Simulation summary

With DFT-PBEsol, we obtain for a neutral Ag vacancy in CaAg2ZnF8 (C2/m) (24-atom cell, from the pure elements) a formation energy of 2.2 eV.

With r2SCAN+rVV10, we obtain for the neutral Se self-interstitial (Se(i)) in In5Ga3Se7S (P1) (vs. pure elements, 32 atoms/cell) (remark: doubtful: it includes the strain energy of another functional's geometry) a formation energy of 2.0 eV.

With optB88-vdW, we obtain for a neutral P vacancy (next to 4 Ga) in Ga7AlN6P2 (P3m1) (48-atom cell, from the pure elements) (remark: doubtful: it includes the strain energy of another functional's geometry) a formation energy of -1.3 eV.

Calculations on a neutral Mg vacancy in K2MgC2O6 (R-3m) (44-atom cell, from the pure elements) with DFT-PBEsol yield a formation energy of 7.8 eV.

Calculations on a neutral Ta vacancy in KLi6TaO6 (R-3m) (56-atom cell, from the pure elements) with MS-PBEl (remark: doubtful: it includes the strain energy of another functional's geometry) yield a formation energy of 16.1 eV.

With r2SCAN+rVV10, we obtain for a neutral Co-on-P antisite in CoPTe (Pmn21) (24-atom cell, from the pure elements) (remark: doubtful: it includes the strain energy of another functional's geometry) a formation energy of 2.9 eV.

With SevenNet-l3i5 (machine-learned potential), we obtain for a neutral vacancy on the Sr sublattice (V(Sr)) (16-fold site) in Sr3Zn2Al7 (C2/m) (vs. pure elements, 36 atoms/cell) a formation energy of 1.8 eV.

Calculations on a neutral vacancy on the S sublattice (V(S)) in Ga2SSe2 (Cc) (vs. pure elements, 30 atoms/cell) with r2SCAN+rVV10 (remark: doubtful: it includes the strain energy of another functional's geometry) yield a formation energy of 2.0 eV.

With r2SCAN+SOC, we obtain for a neutral vacancy on the In sublattice (V(In)) (site 3 of 4) in In2GaP3 (Cm) (vs. pure elements, 36 atoms/cell) (remark: doubtful: it includes the strain energy of another functional's geometry) a formation energy of 4.4 eV.

Calculations on a neutral vacancy on the Hf sublattice (V(Hf)) in Hf3PtAl3Ge2 (P31m) (vs. pure elements, 27 atoms/cell) with DFT-r2SCAN yield a formation energy of 1.4 eV.

With PET-OMat-S (machine-learned potential), we obtain for a neutral vacancy on the As sublattice (V(As)) (7-fold site) in Sc3As2 (Pnma) (40-atom simulation cell, As-rich chemical potentials) a formation energy of 4.0 eV.

With DFT-r2SCAN, we obtain for a neutral vacancy on the Cs sublattice (V(Cs)) (next to 7 Au) in Cs4Au3Ag (Pmm2) (vs. pure elements, 32 atoms/cell) a formation energy of 1.7 eV.

Calculations on a neutral Zr-on-Ag antisite (Zr(Ag)) (site 1 of 2) in K2Ag2ZrS4 (C2) (vs. pure elements, 36 atoms/cell) with AM05 (remark: doubtful: it includes the strain energy of another functional's geometry) yield a formation energy of 0.0 eV.

Calculations on a neutral vacancy on the N sublattice (V(N)) (site 3 of 8) in Ti3Mo4RuN8 (Cm) (vs. pure elements, 32 atoms/cell) with DFT-PBEsol yield a formation energy of 2.5 eV.

With DFT-HSE06, we obtain for a neutral Cu vacancy in Pd2CuSn (P4/mmm) (32-atom cell, from the pure elements) (remark: doubtful: it includes the strain energy of another functional's geometry) a formation energy of 0.5 eV.

With DFT-PBEsol, we obtain for a neutral As-on-Sn antisite (As(Sn)) in Y10Sn3As3 (P-62m) (vs. pure elements, 32 atoms/cell) a formation energy of -1.0 eV.

With DFT-r2SCAN, we obtain for a neutral vacancy on the Te sublattice (V(Te)) (site 2 of 3) in Pb4GeTe5 (C2/m) (vs. pure elements, 30 atoms/cell) a formation energy of 2.2 eV.

With DFT (LDA), we obtain for a neutral vacancy on the Rb sublattice (V(Rb)) in RbKAuSb (P21/m) (vs. pure elements, 32 atoms/cell) (remark: doubtful: it includes the strain energy of another functional's geometry) a formation energy of 1.5 eV.

With DFT-r2SCAN, we obtain for the neutral B interstitial (B(i)) in Ba2Pd6GeAs (R-3m) (vs. pure elements, 30 atoms/cell) a formation energy of 1.4 eV.

With DFT-r2SCAN, we obtain for a neutral vacancy on the B sublattice (V(B)) in YB (Cmcm) (36-atom simulation cell, B-rich chemical potentials) (remark: doubtful) a formation energy of 2.3 eV.

With DFT-PBEsol, we obtain for a neutral Ag-on-As antisite (site 1 of 2) in Ba8AgAs5 (I-4) (28-atom cell, from the pure elements) (remark: doubtful) a formation energy of 2.7 eV.

Calculations on a neutral vacancy on the La sublattice (V(La)) in La3RhAg2In3 (P31m) (vs. pure elements, 27 atoms/cell) with r2SCAN+SOC (remark: doubtful: it includes the strain energy of another functional's geometry) yield a formation energy of 2.8 eV.

Calculations on a neutral Mn-on-La antisite (Mn(La)) in La2MnRh4Ge3 (P-4m2) (vs. pure elements, 30 atoms/cell) with DFT-r2SCAN (remark: not the ground state) yield a formation energy of 3.0 eV.

With DFT-HSE06, we obtain for a neutral vacancy on the Zn sublattice (V(Zn)) in SrIr2Zn (R-3m) (vs. pure elements, 32 atoms/cell) (remark: doubtful: it includes the strain energy of another functional's geometry) a formation energy of 2.6 eV.

Calculations on a neutral vacancy on the As sublattice (V(As)) in ordered AlAs0.25Sb0.75 (I-42m) (vs. pure elements, 32 atoms/cell) with DFT-HSE06 (remark: doubtful: it includes the strain energy of another functional's geometry) yield a formation energy of 4.3 eV.

Calculations on a neutral vacancy on the Se sublattice (V(Se)) (site 3 of 3) in ordered GaSe0.75S0.25 (P-6m2) (vs. pure elements, 48 atoms/cell) with HSE06+D3(BJ) (remark: doubtful: it includes the strain energy of another functional's geometry) yield a formation energy of 3.3 eV.

With DFT-HSE06, we obtain for a neutral Sn-on-Hf antisite (14-fold site) in Hf5Sn4 (P63/mcm) (36-atom cell, Hf-rich) (remark: doubtful: it includes the strain energy of another functional's geometry) a formation energy of 3.0 eV.

With MACE-MPA-0 (machine-learned potential), we obtain for a neutral Sc vacancy (6-fold site) in CsSc3Cu2Te6 (C2/m) (36-atom cell, from the pure elements) a formation energy of 3.9 eV.

Calculations on a neutral Hf vacancy (site 3 of 3) in Hf5In3 (Cmmm) (32-atom cell, Hf-rich) with DFT-PBEsol yield a formation energy of 1.9 eV.

Calculations on a neutral As-on-Sb antisite (As(Sb)) in InAl4As4Sb (R3m) (vs. pure elements, 40 atoms/cell) with DFT-HSE06 (remark: doubtful: it includes the strain energy of another functional's geometry) yield a formation energy of -0.8 eV.

With MACE-MPA-0+D3(BJ) (machine-learned potential), we obtain for a neutral vacancy on the O sublattice (V(O)) (next to 4 Mg) in Mg3Sn2ZnO6 (Pm) (vs. pure elements, 24 atoms/cell) a formation energy of 5.9 eV.

With TM, we obtain for a neutral Al-on-Ni antisite (Al(Ni)) in NbCoNiAl (F-43m) (vs. pure elements, 32 atoms/cell) (remark: doubtful: it includes the strain energy of another functional's geometry) a formation energy of 0.7 eV.